1. GaAlC2H6Te2 (space group P2): r2SCAN calculated VBM–CBM gap 1.56 eV
2. Y4Pt2N (space group Fd-3m): PBEsol shear modulus G 53 GPa, modulus of elasticity 138 GPa
3. NbI2 (space group I-4m2): optB86b-vdW mean atomic volume 39.8 Å3/atom
4. MgHfN2 (space group I4_1/amd): r2SCAN formation energy -1.68 eV/atom
5. Li2MgTi3O8 (space group P6_3mc): r2SCAN formation energy -3.06 eV/atom
6. NaPrTe2 (space group I4_1/amd): r²SCAN+rVV10 mass per unit volume 5.25 g/cc, energy relative to competing phases 20 meV atom⁻¹
7. Nb4InBi (space group P4mm): r²SCAN+rVV10 mean atomic volume 21.1 Å3/atom
8. Na2BaCu2Mo3O12 (space group I4_1/acd): r2SCAN mean atomic volume 14.1 Å3/atom
9. Mg5Zn4O9 (space group P-3m1): HSE06 calculated VBM–CBM gap 4.60 eV
10. LaAuO (space group P4/nmm): r2SCAN shear modulus G 15 GPa, modulus of elasticity 43 GPa
11. monoclinic InNbO4: r²SCAN+rVV10 formation energy -2.56 eV/atom
12. Sr8Ca7PdO16 (space group P-1): r²SCAN0 mass per unit volume 4.56 g/cc, energy relative to competing phases 102 meV atom⁻¹
13. RuOsSi2 (space group Fm-3m), H(i) defect: r2SCAN binding energy of an extra hydrogen atom to the host lattice -1.94 eV, relaxation volume of one H interstitial 4.5 Å3
14. half-Heusler HfNiSn (space group F-43m): r2SCAN bulk modulus 138 GPa
15. CdS2 (space group Pnnm): HSE06 calculated VBM–CBM gap 1.69 eV
16. Mg2Tc3Ge (space group P6_3/mmc): PBEsol bulk modulus 163 GPa